Calculated properties

## α-Ga₂O₃ (R-3c) with Ge at 3.12% of the Ga positions and a dopant density of 1.3 × 10²¹ /cm³, neutral dopants arranged periodically, fixed undoped r2SCAN cell, without spin-orbit interaction
TASK on r2SCAN geometries results
remark: not checked against measurements
Fermi energy referenced to the CBM (RBA, dopant-free host, same electron density): 1.208 eV
Fermi-level density of states N(EF) for the same number of electrons in rigid host bands: 2e+21 per eV per cm³

## R3m InGaZnO₄ with 11.1% of the In atoms replaced by Te (1.4×10²¹ cm⁻³), gallium and zinc occupying different crystal layers, neutral dopant superlattice, r2SCAN cell parameters of the undoped host, site symmetry m (Cs), SOC excluded
HSE06 on r2SCAN geometries results
remark: not checked against measurements; another form is close in energy, and other methods may prefer it
Fermi energy referenced to the CBM (RBA, dopant-free host, same electron density): 1.329 eV
Fermi-level density of states N(EF) for the same number of electrons in rigid host bands: 2e+21 per eV per cm³

## bulk GaP (F-43m) in which S substitutes for 6.25% of the P (N_S = 1.5×10²¹ cm⁻³), neutral dopants arranged periodically, fixed undoped r2SCAN cell, without spin-orbit interaction
HSE06 on r2SCAN geometries results
remark: not checked against measurements; the sampled k-points may miss some valleys
Fermi level relative to the conduction band minimum: 0.345 eV

## In-site-doped InN (P63mc, [Sn]/([Sn]+[In]) = 6.25%, N_Sn = 2.0×10²¹ cm⁻³), neutral dopants arranged periodically, fixed undoped r2SCAN cell, without spin-orbit interaction
LAK on r2SCAN geometries results
remark: not checked against measurements
Fermi level relative to the conduction band minimum: 2.023 eV

## F-43m AlP containing 3.8×10²⁰ cm⁻³ of Si_Al defects (1.56% of Al sites), neutral dopants arranged periodically, fixed undoped r2SCAN cell, without spin-orbit interaction
LAK on r2SCAN geometries results
remark: not checked against measurements
Fermi energy referenced to the CBM (RBA, dopant-free host, same electron density): 0.214 eV
Fermi-level density of states N(EF) for the same number of electrons in rigid host bands: 2.9e+21 per eV per cm³

## GaP (F-43m) with Te on 1.56% of the P sites (3.9×10²⁰ cm⁻³), periodic array of neutral dopants, at the undoped r2SCAN lattice, no spin-orbit coupling
r2SCAN results
remark: not checked against measurements
Fermi energy referenced to the CBM (RBA, dopant-free host, same electron density): 0.141 eV
Fermi-level density of states N(EF) for the same number of electrons in rigid host bands: 4.3e+21 per eV per cm³

## Zn2SnO4 (P4122) with Ce on 6.25% of the Zn sites (1.5×10²¹ cm⁻³), periodic array of neutral dopants, site beside 4 O, at the undoped r2SCAN lattice, site symmetry 2, no spin-orbit coupling
HSE06 on r2SCAN geometries results
remark: not checked against measurements
Fermi energy referenced to the CBM (RBA, dopant-free host, same electron density): 1.385 eV
Fermi-level density of states N(EF) for the same number of electrons in rigid host bands: 2.2e+21 per eV per cm³

## F-43m ZnSe containing 6.9×10²⁰ cm⁻³ of Cl_Se defects (3.12% of Se sites), neutral dopants arranged periodically, fixed undoped r2SCAN cell, without spin-orbit interaction
LAK on r2SCAN geometries results
remark: not checked against measurements; the sampled k-points may miss some valleys
EF − EC (undoped host with the same number of electrons in jellium): 1.074 eV

## F-43m GaP containing 7.7×10²⁰ cm⁻³ of Si_Ga defects (3.12% of Ga sites), neutral dopants arranged periodically, fixed undoped r2SCAN cell, without spin-orbit interaction
TASK on r2SCAN geometries results
remark: not checked against measurements; the sampled k-points may miss some valleys
EF − EC (undoped host with the same number of electrons in jellium): 0.225 eV

## F-43m AlAs containing 6.8×10²⁰ cm⁻³ of Se_As defects (3.12% of As sites), neutral dopants arranged periodically, fixed undoped r2SCAN cell, without spin-orbit interaction
r2SCAN results
remark: not checked against measurements
Fermi level relative to the conduction band minimum: 0.318 eV

## Se_N-doped cubic BN (F-43m) at 6.25% N-site occupancy (5.3×10^21 cm^-3), neutral dopants arranged periodically, fixed undoped r2SCAN cell, without spin-orbit interaction
r2SCAN results
remark: not checked against measurements
Fermi energy referenced to the CBM (RBA, dopant-free host, same electron density): 1.126 eV
Fermi-level density of states N(EF) for the same number of electrons in rigid host bands: 8e+21 per eV per cm³

## F-43m BP containing 6.7×10²⁰ cm⁻³ of Te_P defects (1.56% of P sites), neutral dopants arranged periodically, fixed undoped r2SCAN cell, without spin-orbit interaction
LAK on r2SCAN geometries results
remark: not checked against measurements
EF − EC (undoped host with the same number of electrons in jellium): 0.188 eV

## InGaZnO4 (R3m) with H on 1% of the O sites (4.9×10²⁰ cm⁻³), crystal with Ga and Zn in separate layers, periodic array of neutral dopants, site beside 1 Ga and 3 Zn, at the undoped r2SCAN lattice, no spin-orbit coupling
TASK on r2SCAN geometries results
remark: not checked against measurements
Fermi energy referenced to the CBM (RBA, dopant-free host, same electron density): 0.714 eV
Fermi-level density of states N(EF) for the same number of electrons in rigid host bands: 1.2e+21 per eV per cm³

## orthorhombic Pmc2₁ MgZnO₂ with Ga at 2.6×10²¹ cm⁻³ on 12.5% of Mg sites, periodically doped ordered alloy, neutral impurities, r2SCAN cell parameters from before doping, excluding SOC
HSE06 on r2SCAN geometries results
remark: not checked against measurements
EF − EC (undoped host with the same number of electrons in jellium): 1.692 eV

## Zn₂SnO₄ (P₄₁₂₂):Cl_O 6.25%, 3.1×10²¹ cm⁻³, periodic array of neutral dopants, site beside 3 Zn and 1 Sn, at the undoped r2SCAN lattice, no spin-orbit coupling
TASK on r2SCAN geometries results
remark: not checked against measurements
Fermi energy referenced to the CBM (RBA, dopant-free host, same electron density): 1.801 eV
Fermi-level density of states N(EF) for the same number of electrons in rigid host bands: 3.8e+21 per eV per cm³

## Zn₂SnO₄ (P₄₁₂₂):F_O 6.25%, 3.1×10²¹ cm⁻³, q = 0 dopants repeated periodically, site bonded to 3 Zn and 1 Sn, r2SCAN lattice constants of the undoped host, site point group 1, spin-orbit omitted
HSE06 on r2SCAN geometries results
remark: not checked against measurements; another form is close in energy, and other methods may prefer it; the Fermi level is uncertain
Fermi level relative to the conduction band minimum: 1.947 eV